La2NiSiTe6 in P4/mmm, no. 123 was studied in PW91, where its density of states within about 0.2 eV of the Fermi level equals 0.549 states/eV per atom.
Within PBE, FeMn2CSi in P4/mmm is found to have a density of states within about 0.2 eV of the Fermi level of 0.796 states/eV per atom, a spin polarisation near the Fermi level of -43.76 % and a largest spin moment on one atom of 0.951 μB.
Within r2SCAN+D3(BJ), purple plague (AuAl2) in Fm-3m (-0.8% uniaxial strain along [001]) is found to have a density of states within about 0.2 eV of the Fermi level of 0.294 states/eV per atom and a mean Fermi velocity of 11.24 10⁵ m/s.
1T-platinum diselenide in P-3m1, no. 164 (3 GPa) was studied in vdW-DF-cx, where its density of states within about 0.2 eV of the Fermi level equals 0.256 states/eV per atom.
Pb4C3Ge in P-4m2, no. 115 was studied in r2SCAN (remark: doubtful), where its density of states within about 0.2 eV of the Fermi level equals 0.155 states/eV per atom.
Al4As3N in P-43m (on the lattice of Ga4As3N) was studied in optB86b-vdW (remark: doubtful), where its density of states within about 0.2 eV of the Fermi level equals 0.038 states/eV per atom.
ZrTaGe2 in Pmm2 was studied in PBEsol, where its density of states within about 0.2 eV of the Fermi level equals 0.480 states/eV per atom.
Hf3NbC4 in R-3m, no. 166 was studied in PBE, where its density of states within about 0.2 eV of the Fermi level equals 0.249 states/eV per atom.
Within LDA, rock-salt ScN in Fm-3m (at 15 GPa) is found to have a density of states within about 0.2 eV of the Fermi level of 0.040 states/eV per atom.
WMoIrAg in Pmm2, no. 25 (+0.8% uniaxial strain parallel to [100]) was studied in LDA, where its density of states within about 0.2 eV of the Fermi level equals 0.676 states/eV per atom, its mean Fermi velocity equals 3.979 10⁵ m/s, its energy relative to the unstrained cell equals 1.106 meV/atom and its uniaxial stress, positive in tension equals 3.337 GPa.
Within PBEsol, Hf2Zr2C3N in R-3m, no. 166 ((0001) plane strained biaxially by +2.4%) is found to have a density of states within about 0.2 eV of the Fermi level of 0.161 states/eV per atom, an energy relative to the unstrained cell of 22.79 meV/atom and a mean in-plane stress, positive in tension of 12.19 GPa.
Within PBEsol, Zr2HfN3 in P-3m1, no. 164 (lattice parameters set to Zr2TiN3 values) is found to have a density of states within about 0.2 eV of the Fermi level of 0.280 states/eV per atom, a shear modulus (Hill average) of 191.8 GPa, a Young's modulus (Hill average) of 487.2 GPa, an elastic constant C11 of 593.3 GPa, an elastic constant C12 of 199.7 GPa and an elastic constant C13 of 265.4 GPa.